r2SCAN meta-GGA gives tetragonal Nb5Rh4Ir [P4/mmm] an interband part of Im ε(ω) at a photon energy of 3 eV of 21 and an interband part of Im ε(ω) at a photon energy of 5 eV of 15.